DFT results

When the reaction O-H* + AlMe3 → O-AlMe2* + CH4 (AlMe3 = trimethylaluminium) at a full inhibitor layer of (dimethylamino)trimethylsilane (bound by SiMe3(NMe2) + H* → SiC3H9* + C2H7N; 2.7 per nm²) on OH-terminated amorphous Al2O3 (7.2 OH nm⁻²) (supercell area of 1.11 nm²) is calculated with rev-vdW-DF2//r2SCAN+rVV10 (remark: not checked against measurements; one patch of a glass that a learned potential made; the slab has a lower form), the apparent activation energy relative to the separated reactants is -0.15 eV, the surface reaction barrier starting from the adsorbed state is 0.50 eV, the increase in TS energy caused by the inhibitor, relative to the uninhibited surface, each at its best site is 1.16 eV, the E(adsorbed products) − E(separated reactants) is -2.20 eV and the ΔE, separated reactants → separated products is -2.06 eV.

When the etch step (*O)3Si(CH3) + HF(g) + H2O(g) → (*O)2SiF(CH3) + *OH + H2O(g) (HF breaking the Si-O back bond, with H2O as the proton's relay) on α-cristobalite SiO2(101) surface with 4.9 single silanols/nm² (in-plane cell area of 1.63 nm²) is calculated with RPBE//r2SCAN+rVV10 (remark: not checked against measurements), the E(slab with both reactants co-adsorbed) − E(slab) − ΣE(isolated molecules) is -0.76 eV, the E(separated products) − E(separated reactants) is 1.25 eV, the reaction energy from separated reactants to separated products at the most favorable site found is -0.06 eV and the reaction energy before product desorption (relative to isolated reactants) is 1.12 eV.

We ran rev-vdW-DF2 on an ordered monolayer of the phosphonic acid C12H27O3P (R-PO(OH)2 → RPO3* + H2, R = dodecyl) on bare Mo(110) (4.09 molecules per nm², 2 per cell) and found that its count of tail torsion angles in the gauche state is 0 per cell, its avg. no. of bonds to substrate is 4 per molecule and its average distance from the adsorbate's O to the surface Mo atoms it is bonded to is 2.18 Å.

When Pd at an interstitial site (Pd_i) in monoclinic zirconium dioxide (P2_1/c) is calculated with DD-RSH-CAM (remark: a lower state may be missing; a further charge may be stable; this method missed its lab check), the minimum stable charge q_min is 0.00 e.

When gaseous GaBr (name: gallium monobromide) is calculated with ωB97M-V//ωB97X-D3(BJ), the Ga 4p AO contribution to the excess-electron MO (optimized anion) is 92 %, the Br 4p AO contribution to the excess-electron MO (optimized anion) is 5 % and the RMS radius of the excess-electron orbital in the relaxed anion is 2.5 Å.

When an O atom (bonded to 1 Ga and 2 Zn at 1.80 to 1.98 Å) in amorphous InGaZnO4 of low density (5.53 g/cm³) (defect-free, quenched sample 7) is calculated with r2SCAN with semicore states (remark: such values missed their lab check; a learned potential made the glass), the ¹⁷O C_Q is 4.01 MHz.

We ran B3LYP-D4/C-PCM on the aqueous cleavage of the As-O bond of As(OH)2-OAs(OH)2 (a cluster model of the native oxide of a III-V compound of As) by HF with H3O⁺ (3 additional explicit water molecules, 1 M preassociated etchant, direct pathway without adduct formation) (remark: this method missed its lab check) and found that its ΔG(lower → upper point) at T = 25 °C using the barrier-determining pair from ωB97M-V is 38.0 kJ mol⁻¹.

We ran r2SCAN-D4//ωB97X-D3(BJ) on the gas-phase dissociative ionization e⁻ + Nb(NtBu)(OH) → Nb(OH) + NtBu⁺ (rearranged) + 2 e⁻ (remark: not checked against measurements; a ground state's spin is unsure) and found that its thermochemical threshold at 0 K is 11.08 eV.

We ran PBE0-D3(BJ)//ωB97X-D3(BJ) on the gas-phase dissociative electron attachment e⁻ + Ta(NEt)F3 → Ta(NEt)F2 + F⁻ (remark: not checked against measurements) and found that its thermochemical threshold at 0 K is 3.14 eV.

When the SiH4 adsorption complex on Si0.5Ge0.5(100)-(2x1) at an hydrogen coverage of one atom per dimer atom (adsorbed as the whole molecule, 0.82 per square nanometre) is calculated with ωB97M-V//r2SCAN+rVV10 (remark: not checked against measurements; one random arrangement of the alloy), the adsorption energy (negative if bound) is -0.28 eV.

We ran RPBE on rescaled r2SCAN geometries on one H atom captured by the Ti monovacancy in titanium trialuminide (I4/mmm) (H with 1 Ti and 3 Al neighbors) (remark: not checked against measurements; a site further from the vacancy may bind it more) and found that its interstitial H–vacancy binding energy without zero-point correction (positive = attractive) is -0.07 eV and its H–vacancy binding energy (relative to interstitial H, positive for attraction, with r2SCAN ZPE correction) is -0.06 eV.

When dissociation of adsorbed cyclo[CCH2CH2CH(O)CHCH2CH2CH] into cyclo[CCH(O)CH2CH2CCHCH2CH2]* and H* on Ru(0001) is calculated with rev-vdW-DF2 (remark: this method missed its lab check), the activation energy (Ea) relative to the adsorbed reactant state is 0.26 eV.

When a Zr atom (bonded to 4 Br) of gaseous zirconium tetrabromide (ZrBr4) (free molecule) is calculated with PBEsol ΔSCF on r2SCAN+rVV10 geometries (remark: its lab check passed, but lacked some of these elements; its calibration, in a metal, may not carry over; less sure for a transition metal in a compound), the Zr 3d5/2 BE (vs. E_vac, one-point calibration to experiment) is 188.41 eV.

We ran PBE0-D3(BJ)/SMD//B3LYP-D4 on OH⁻-induced splitting of GeH(OH)2-SiH3 (SiGe model cluster) at its Ge–Si bond under aqueous conditions (3 additional explicit water molecules, 1 M etchant, associative mechanism) (remark: this method missed its lab check) and found that its reactant-complex free energy at 25 °C, referenced to the free reactants is 11.6 kJ mol⁻¹, its G(TS1) − G(separated reactants) for Ge–O bond formation with H transfer at 25 °C is 29.9 kJ mol⁻¹, its relative Gibbs energy of intermediate 1 (adduct, 25 °C, separated reactants = 0) is 27.8 kJ mol⁻¹, its G(TS2) − G(separated reactants) for the Ge–Si bond-breaking step at 25 °C is 80.2 kJ mol⁻¹, its G_rel of intermediate 2 after bond scission and attachment of a new group to the center (25 °C, reference: separated reactants) is 68.6 kJ mol⁻¹ and its ΔG(TS3, H transfer) vs. separated reactants at 25 °C is 75.1 kJ mol⁻¹.

We ran r²SCAN on a Rh self-interstitial (Rh_i) in rhodium silicide (Pnma) (remark: not checked against measurements; a lower path may exist) and found that its activation volume of migration along the c axis is 3.2 Å^3, its Vineyard attempt frequency along c is 59 THz and its magnitude of the imaginary frequency at the saddle point along c is 2.6 THz.

When gaseous Ta(NtBu)(NH2)3 (name: triamido(tert-butylimido)tantalum) is calculated with ωB97X-D3(BJ), the smallest tantalum–nitrogen internuclear separation (central atom to ligand) is 1.764 Å, the max. central atom-ligand distance d(Ta-N) is 2.006 Å, the smallest nitrogen–tantalum–nitrogen angle is 108 ° and the maximum N–Ta–N valence angle is 111 °.

We ran HSE06 on r2SCAN geometries on an additional molybdenum atom in the amorphous HfAl2O5 matrix (charge state +2, EF at midgap, averaged over the lowest-energy site of each cell) (remark: not checked against measurements; a learned potential made the glass; the glass settled further in some cells) and found that its solution energy referenced to the isolated Mo atom is -3.48 eV.

We ran RPBE//r2SCAN+rVV10 on the reaction SiCl4(g) + H* → SiCl3* + HCl(g) (exchange with a surface group; the two bonds swap partners) at a surface Si atom on H/Si(110) (surface supercell of 1.25 nm²) (remark: not checked against measurements) and found that its barrier height referenced to the adsorbed state is 3.18 eV, its TS energy vs. separated reactants is 3.34 eV, its energy barrier of the reverse surface reaction, from adsorbed products is 2.14 eV and its overall reaction barrier, maximum energy rise from any state to a subsequent state, including product desorption is 3.34 eV.

We ran harmonic transition-state theory on optB88-vdW//rev-vdW-DF2 on the reaction MoCl5* + Si* → MoCl4* + SiCl* on Si-terminated Mo3Si(110) (remark: the same calculation in rev-vdW-DF2 missed its lab check on barriers; a lower path, on which other bonds change too, may exist) and found that its lg(kf/s⁻¹) at 200 °C, site-normalised, unit coverages is 6.0, its lg(kf/s⁻¹) at 300 °C, site-normalised, unit coverages is 7.2, its lg(kf/s⁻¹) at 400 °C, site-normalised, unit coverages is 8.1 and its log10 kb (s⁻¹ per site, unit coverages) at 300 °C is 3.6.

When aluminum arsenide (F-43m) (fully relaxed (111)[11-2] shear deformation) is calculated with r²SCAN, the shear-induced dilatation at 21% shear strain is -1.5 %, the shear-induced dilatation at 24.5% shear strain is -2.1 %, the shear-induced dilatation at 28% shear strain is -2.7 %, the shear-induced dilatation at 31.5% shear strain is -3.5 %, the shear-induced dilatation at 35% shear strain is -4.4 % and the shear-induced dilatation at 38.5% shear strain is -5.4 %.

We ran LAK on r2SCAN geometries on a Zn atom (bonded to 4 O; 1.96 Å from the defect) at an O vacancy holding one H (charge +1; as H on metal; the missing O was bonded to 1 In and 3 Zn; nearest metals Zn at 2.0 Å, Zn at 2.1 Å, Zn at 2.4 Å, In at 2.5 Å and In at 3.0 Å) in amorphous InGaZnO_x (In/Ga/Zn molar ratio 3/1/1) (remark: such values missed their lab check; a learned potential made the glass) and found that its zinc-67 quadrupolar coupling C_Q is 28.0 MHz.

When gaseous Zn(NHMe)⁺ (singlet, cation of: (methylamido)zinc) is calculated with PBE0-D3(BJ)//ωB97X-D3(BJ) (remark: a ground state's spin is unsure; the ion is at best metastable), the singlet-to-triplet electronic energy change is 0.07 eV.

We ran ωB97M-V/SMD//B3LYP-D4 on Ge–Ge bond scission by NH2O⁻ in water for the germanium model cluster Ge(GeH3)(OH)2–GeH3 (3 additional explicit water molecules, 1 M etchant, associative mechanism) (remark: this method missed its lab check; ωB97M-V's barriers for Ge and SiGe are far above those from measured etch rates) and found that its overall free-energy barrier ΔG‡ (25 °C, largest climb from the reactants or any earlier minimum) is 71.9 kJ mol⁻¹, its log10 of the per-bond transition state theory rate in s⁻¹ at 25 °C in 1 M etchant is 0.2 and its decimal logarithm of the second-order Eyring rate coefficient per bond in dm³ mol⁻¹ s⁻¹ at 25 °C and infinite dilution is 0.5.

When Mg-doped SrHfO3 perovskite (1 Mg replacing Sr per 8 f.u.) (stress-free, space group Pm, pseudocubic axes a ≤ b ≤ c, single domain at 0 K and fixed strain) is calculated with LDA (remark: the same calculation in r2SCAN+rVV10 missed its lab check), the ⟨εs⟩ is 25.5, the static k-value in the a direction is 25.5, the static dielectric constant along b is 25.8 and the c-axis static dielectric constant is 25.2.

When a Zn atom (bonded to 4 O at 1.90 to 2.11 Å) in amorphous InGaZnO_x (In/Ga/Zn molar ratio 2/1/1) (quenched sample no. 7, free of defects) is calculated with LAK on r2SCAN geometries (remark: such values missed their lab check; a learned potential made the glass), the zinc-67 quadrupolar coupling C_Q is 30.8 MHz.

We ran ωB97M-V//r2SCAN+rVV10 on the ligand transfer F* + TiCl4 → Cl* + TiFCl3, which hands Cl to a top La atom (originally bonded to 9 F) on LaF3(0001) surface (cell area 1.33 nm²) (remark: r2SCAN+rVV10 missed its lab check on barriers; a higher saddle may lie on the way; other bonds change too; the saddle may be that of another motion) and found that its E(TS) − E(adsorbed state) is 0.41 eV, its ETS relative to the separated reactants is -0.93 eV, its transition-state energy relative to the adsorbed products is 0.83 eV and its overall activation energy with desorption included, taken as the largest climb from any state to a later one is 1.29 eV.

We ran ωB97X-D3(BJ) on an intermediate of the gas-phase silylation RhCp(CO)2 + SiH4 → Rh(SiH3)(CO)2 + CpH (singlet, with only the breaking Rh–C and forming Rh–Si bonds present among the reacting bonds) and found that its separation of the hydrogen and carbon atoms between which the reaction forms a bond is 2.58 Å and its bond order (Mayer) of the H–C bond formed on going from reactants to products is 0.00.

We ran HSE06 on a vacancy of O next to a vacancy of O in beta-Ga2O3 (C2/m) (on the O site with 3 Ga neighbours at a mean 1.91 Å and the O site with 3 Ga neighbours at a mean 1.87 Å, net spin 1 μB at charge +3 and 0 μB at charge +2, in a metastable form at charge +3) (remark: one charge is never the lowest (negative U); the pair isn't bound at some charges; the host also self-traps holes; such energies were too low in their lab check) and found that its optical ionization energy (vertical) for hole detrapping from charge +3 is 2.37 eV.

When an In atom (neighbours O at 2.05, 2.10, 2.17, 2.17 and 2.26 Å; nearest metal Ga at 3.27 Å; 2.71 Å from the defect) at interstitial H (charge +1; as a hydroxyl; nearest metals In at 2.7 Å, In at 2.7 Å, In at 2.9 Å, Ga at 2.9 Å and In at 3.0 Å) in amorphous oxide of In and Ga in the atomic ratio 1:1 is calculated with r²SCAN (remark: such values missed their lab check, which had only other elements; a learned potential made the glass), the C_Q (e²qQ/h) of ¹¹⁵In is 206 MHz and the asymmetry ηQ of the quadrupole coupling tensor is 0.87.

When the gas-phase dissociative ionization e⁻ + WO2Et2 → W(O)Et2 + O⁺ + 2 e⁻ is calculated with r2SCAN-D4//ωB97X-D3(BJ) (remark: not checked against measurements; a ground state's spin is unsure), the thermochemical threshold at 0 K is 21.60 eV.

We ran HSE06 on a defect pair of Si incorporated on the Hf sublattice and F incorporated on the O sublattice (Si_Hf–F_O) in monoclinic hafnia (P2_1/c) (lowest-energy configuration for each charge state) (remark: the supercell may bias an open shell's anisotropy; not checked against measurements) and found that its lowest eigenvalue of the elastic dipole tensor in charge state 0 (positive for lattice expansion) is -2.1 eV, its intermediate eigenvalue of the elastic dipole tensor in charge state 0 (positive for lattice expansion) is 1.6 eV and its highest principal component of the elastic dipole tensor, P_max (charge state 0, positive for expansion of the host) is 4.6 eV.

When an O atom (neighbours Zn at 1.92 Å (which has 3 O), Zn at 2.05 Å (4 O), Zn at 2.06 Å (4 O), In at 2.18 Å (5 O); 2.78 Å from the defect) at an O vacancy (charge +2; the missing O was bonded to 4 Zn; nearest metals Zn at 2.4 Å, Zn at 2.5 Å, Zn at 2.5 Å, Zn at 2.6 Å and Zn at 2.8 Å) in amorphous oxide of In and Zn in the atomic ratio 1:3 is calculated with LAK ΔSCF on r2SCAN geometries (remark: not checked against measurements; a learned potential made the glass; without the cell's charged background, about 0.2 eV higher per unit of positive charge), the ΔEB(O 1s) with respect to the pristine-film O average is 0.58 eV.